Simulation summary

RPBE on r2SCAN+rVV10 geometries run on lone Au atom on a substrate-free pristine 1T-PtSe2 single layer (remark: not checked against measurements; may not be converged) finished: E_b for penetration through the sheet, from the landing site = 1.82 eV
HSE06-D3(BJ) on r2SCAN+rVV10 geometries run on one fluorine atom on suspended monolayer 1H-MoS2 with a single top-side sulfur vacancy (remark: r2SCAN+rVV10 missed the one such barrier measured; bonds of the sheet break open; the atom probably desorbs more easily than it passes; partly strain, at r2SCAN+rVV10's lattice constant) finished: penetration barrier from the landing site, approaching from above = 6.01 eV, permeation barrier from below, referenced to the landing site = 3.72 eV
RPBE-D3(0) on r2SCAN+rVV10 geometries run on one Se atom on a free-standing graphene sheet with a double-vacancy defect (remark: r2SCAN+rVV10 missed the one such barrier measured; bonds of the sheet break open; only between two bound sites, not for getting free; partly strain, at r2SCAN+rVV10's lattice constant) finished: ΔE‡ for passage through the sheet (from the landing site) = 0.27 eV
RPBE on r2SCAN+rVV10 geometries run on one Ca atom on free-standing monolayer 1H-WS2 with O in place of one S of the upper face (remark: not checked against measurements; assumes that the spin changes freely) finished: energy barrier for penetration through the sheet from above, measured from the landing site = 7.45 eV, E_a for penetration of the sheet from below, from the landing site = 6.83 eV
r2SCAN+rVV10 run on one Br atom on free-standing graphene with a divacancy whose 4 rim atoms are replaced by N and O in turn (remark: r2SCAN+rVV10 missed the one such barrier measured; bonds of the sheet break open; the atom probably desorbs more easily than it passes) finished: ΔE‡ for passage through the sheet (from the landing site) = 3.18 eV
rev-vdW-DF2 on r2SCAN+rVV10 geometries run on Ta adatom on freestanding pristine 1H-MoS2 monolayer, biaxially stretched by 6% (remark: not checked against measurements; the top is a crossing of two electronic states; a trap on the path costs more to leave) finished: E_b for penetration through the sheet, from the landing site = 1.33 eV
r2SCAN+rVV10 run on one Si atom on freestanding h-BN monolayer with a V_B defect having its 3 rim sites occupied by substitutional O (remark: r2SCAN+rVV10 missed the one such barrier measured; bonds of the sheet break open; the atom probably desorbs more easily than it passes) finished: ΔE‡ for passage through the sheet (from the landing site) = 2.11 eV
RPBE on r2SCAN+rVV10 geometries run on one Mn atom on free-standing pristine monolayer h-BN, at 6% biaxial tension (remark: not checked against measurements; assumes that the spin changes freely) finished: E_b for penetration through the sheet, from the landing site = 3.48 eV
rev-vdW-DF2 on r2SCAN+rVV10 geometries run on lone Pb atom on a substrate-free pristine 1T-PtS2 single layer (remark: not checked against measurements) finished: E_b for penetration through the sheet, from the landing site = 3.44 eV
rev-vdW-DF2 on r2SCAN+rVV10 geometries run on In adatom on freestanding pristine 1H-WSe2 monolayer, biaxially stretched by 2% (remark: not checked against measurements) finished: E_b for penetration through the sheet, from the landing site = 4.60 eV
HSE06-D3(BJ) on r2SCAN+rVV10 geometries run on single C atom on free-standing graphene with a divacancy whose 4 edge carbons are substituted by N (remark: r2SCAN+rVV10 missed the one such barrier measured; only between two bound sites, not for getting free; leaving the opening costs more; changing places with one of the sheet's atoms may be far easier; partly strain, at r2SCAN+rVV10's lattice constant) finished: ΔE‡ for passage through the sheet (from the landing site) = 0.03 eV
HSE06+rVV10 on r2SCAN+rVV10 geometries run on one Cs atom on free-standing graphene with a divacancy rebuilt as three pentagons and three heptagons (remark: not checked against measurements) finished: E_b for penetration through the sheet, from the landing site = 14.58 eV
rev-vdW-DF2 on r2SCAN+rVV10 geometries run on single Pb atom on Se-deficient freestanding monolayer 1T-HfSe2, with a closest pair of Se atoms removed from the top and bottom surfaces (remark: not checked against measurements; may not be converged; the empty opening is metastable; leaving the opening costs more) finished: E_b for penetration through the sheet, from the landing site = 0.61 eV
r2SCAN+rVV10 run on one Sr atom on a substrate-free 1T-ZrS2 single layer with an isolated S vacancy in the upper atomic plane of S (remark: not checked against measurements; assumes that the spin changes freely) finished: energy barrier for penetration through the sheet from above, measured from the landing site = 3.64 eV, E_a for penetration of the sheet from below, from the landing site = 3.76 eV, ΔE‡ for passage through the sheet from the most stable site = 3.84 eV
RPBE on r2SCAN+rVV10 geometries run on Nb adatom on suspended single-layer 1H-MoS2 with a single Re_Mo substitution (remark: not checked against measurements; assumes that the spin changes freely) finished: E_b for penetration through the sheet, from the landing site = 1.71 eV
RPBE-D3(0) on r2SCAN+rVV10 geometries run on one Cl atom on free-standing graphene with a single C vacancy whose 3 rim atoms are replaced by N (remark: r2SCAN+rVV10 missed the one such barrier measured; bonds of the sheet break open; the atom probably desorbs more easily than it passes; partly strain, at r2SCAN+rVV10's lattice constant) finished: ΔE‡ for passage through the sheet (from the landing site) = 5.51 eV
HSE06+rVV10 on r2SCAN+rVV10 geometries run on one Sr atom on free-standing monolayer 1T-TiS2 with one S vacancy in the upper face (remark: not checked against measurements) finished: energy barrier for penetration through the sheet from above, measured from the landing site = 2.86 eV, E_a for penetration of the sheet from below, from the landing site = 3.04 eV
r2SCAN+rVV10 run on one Cd atom on free-standing monolayer 1T-PtS2 with two S vacancies, one in each face and as close as they can be (remark: not checked against measurements; the empty opening is metastable; assumes that the spin changes freely) finished: E_b for penetration through the sheet, from the landing site = 1.31 eV, ΔE‡ for passage through the sheet from the most stable site = 1.38 eV
RPBE on r2SCAN+rVV10 geometries run on Sr adatom on free-standing single-layer 1H-MoS2 containing three empty S columns about one ring (remark: not checked against measurements) finished: E_b for penetration through the sheet, from the landing site = 5.12 eV
HSE06+rVV10 on r2SCAN+rVV10 geometries run on Zr single atom on pristine GaSe monolayer, free-standing (remark: not checked against measurements; the atom pulls one of the sheet's from its place) finished: E_b for penetration through the sheet, from the landing site = 2.02 eV
r2SCAN+rVV10 run on one In atom on free-standing pristine monolayer 1H-MoS2, at 6% biaxial tension (remark: not checked against measurements) finished: E_b for penetration through the sheet, from the landing site = 3.56 eV
r2SCAN+rVV10 run on one N atom on free-standing graphene with a divacancy whose 4 rim atoms each carry one H (remark: r2SCAN+rVV10 missed the one such barrier measured; an electronic state is unsure; a trap on the path costs more to leave; assumes that the spin changes freely) finished: ΔE‡ for passage through the sheet (from the landing site) = 1.62 eV
RPBE on r2SCAN+rVV10 geometries run on Sc single atom on pristine GaSe monolayer, free-standing (remark: not checked against measurements; a trap on the path costs more to leave) finished: E_b for penetration through the sheet, from the landing site = 1.03 eV
rev-vdW-DF2 on r2SCAN+rVV10 geometries run on single Sr atom on Se-deficient freestanding monolayer 1T-HfSe2, with a closest pair of Se atoms removed from the top and bottom surfaces (remark: not checked against measurements; the empty opening is metastable) finished: E_b for penetration through the sheet, from the landing site = 1.43 eV, ΔE‡ for passage through the sheet from the most stable site = 1.40 eV
rev-vdW-DF2 on r2SCAN+rVV10 geometries run on one Cd atom on free-standing monolayer 1H-MoSe2 with two Se vacancies, one in each face and as close as they can be (remark: not checked against measurements; assumes that the spin changes freely) finished: E_b for penetration through the sheet, from the landing site = 2.18 eV
RPBE-D3(0) on r2SCAN+rVV10 geometries run on one S atom on free-standing monolayer 1H-WS2 with one S vacancy in the upper face (remark: r2SCAN+rVV10 missed the one such barrier measured; bonds of the sheet break open; the guest pulls one of the sheet's atoms from its place; the atom probably desorbs more easily than it passes; changing places with one of the sheet's atoms may be far easier; partly strain, at r2SCAN+rVV10's lattice constant) finished: penetration barrier from the landing site, approaching from above = 7.10 eV, permeation barrier from below, referenced to the landing site = 3.29 eV
r2SCAN+rVV10 run on one Br atom on a suspended h-BN monolayer with a six-atom vacancy formed by removing one ring (remark: r2SCAN+rVV10 missed the one such barrier measured; the atom falls into the opening, which then holds it; leaving the opening costs more) finished: ΔE‡ for passage through the sheet (from the landing site) = 0.00 eV
rev-vdW-DF2 on r2SCAN+rVV10 geometries run on one Sr atom on free-standing monolayer 1H-MoSe2 with one Mo vacancy (remark: not checked against measurements; a trap on the path costs more to leave; leaving the opening costs more) finished: E_b for penetration through the sheet, from the landing site = 0.88 eV